Calculated properties

CsTlK2I4 in P2/m by MS-PBEl => volume per atom 52 Å³ per atom
Ru2Ag in R32 by HSE06 hybrid DFT => volume per atom 15 Å³ per atom
Y3AgZn2 in P4/mmm by MACE-MPA-0 (machine-learned potential) => bulk modulus K 60 GPa
Sr2PdPtPb6 in Amm2, fixed Sr2PdPtSn6 cell by r2SCAN meta-GGA (remark: without LO-TO splitting) => highest optical phonon frequency at Γ 205 cm⁻¹
Ti4Cu in I4/mmm by DFT (PBEsol) => elastic constant C33 160.9 GPa, elastic constant C44 72.19 GPa, directionally averaged bare plasma frequency 3.101 eV, basal-plane Drude plasma energy ħω_p 3.310 eV, Drude plasma frequency for light polarized along c 2.635 eV, direction-averaged resistivity scaling figure of merit (ρ_0λ) 13.19 10⁻¹⁶ Ω m²
LaRuBiO6 in P312 by HSE06 hybrid DFT (remark: doubtful) => average electron effective mass 3.89 m₀
Sc3Pd in Immm by HSE12s => volume per atom 22 Å³ per atom
BaSrBiF in P4/nmm by SCAN+rVV10 => orientationally averaged effective hole mass (harmonic average) 0.636 m₀
AsSeCl in P3m1, -1.5% equibiaxial strain in (0001) by PET-MAD-S 1.6+D3(BJ) (machine-learned potential) => lowest optical phonon frequency at Γ (imaginary shown as negative) 100.2 cm⁻¹
Rb3OBr in Pm-3m by r2SCAN meta-GGA => average electron effective mass 0.36 m₀
Hg2SeTe in Pmm2 by r2SCAN meta-GGA => mass density 7.773 g/cm^3, mean nearest-neighbour distance 2.743 angstrom, a-axis lattice constant 4.527 angstrom, b 4.527 angstrom, cell parameter along the c axis 19.00 angstrom, average distance from the Hg site to its 4 nearest neighbors 2.764 angstrom
CsGaSe2 in C2/c by evGW@r2SCAN => calculated VBM–CBM gap 4.7 eV
MoFe3Si2 in P4/mmm, under uniaxial strain of +1.6% in the [001] direction, other dimensions fixed by MACE-MPA-0 (machine-learned potential) => E(ε) − E(0) 2.884 meV/atom, uniaxial stress (tension positive) 4.955 GPa
AlB2N3 in P-4m2, +0.5% equibiaxial strain in (001) by HSE06 hybrid DFT => a-axis lattice constant 2.713 angstrom, cell parameter along the c axis 11.81 angstrom, mass density 3.464 g/cm^3, mean nearest-neighbour distance 1.661 angstrom, shortest Al–neighbor distance in the first coordination shell 1.811 angstrom, distance from aluminum to the furthest atom in its first coordination sphere 1.821 angstrom
ZrSeTe in P3m1 by rVV10 => volume per atom 29 Å³ per atom
SrRu2Ga3 in P6/mmm, on the lattice of CaRu2Ga3 by DFT (PBEsol) => ρ(300 K) 48 μΩ cm
Mg2Cd4S3Se3 in P3m1, P = 1.5 GPa by r2SCAN meta-GGA (remark: without LO-TO splitting) => highest optical phonon frequency at Γ 378 cm⁻¹
Be4TeSe3 in Amm2 by r2SCAN+D3(BJ) (remark: without LO-TO splitting) => highest optical phonon frequency at Γ 573 cm⁻¹
GaAlO3 in P21/m by HSE06 hybrid DFT => volume per atom 11 Å³ per atom
GeGaSbSe in P3m1 by B3PW91 => calculated VBM–CBM gap 1.1 eV
Zn5S2SeTe2 in Cm by PBEsol+D3(BJ) => volume per atom 23 Å³ per atom
LiO2Cl in C2/c by DFT-LDA (remark: doubtful: it includes the strain energy of another functional's geometry) => ΔE_f -1.0 eV atom⁻¹
Tl4Cu3AgS4 in I-42m by SCAN+rVV10 (remark: doubtful: it includes the strain energy of another functional's geometry) => TlCuS–TlAgS mixing energy (P4/nmm endmembers as reference) 19.16 meV/atom
Ca4SnN4 in P-1 by r2SCAN meta-GGA => mass density 3.719 g/cm^3, mean nearest-neighbour distance 2.228 angstrom, a-axis lattice constant 6.079 angstrom, b 6.089 angstrom, cell parameter along the c axis 9.159 angstrom, average distance from the Sn site to its 4 nearest neighbors 2.108 angstrom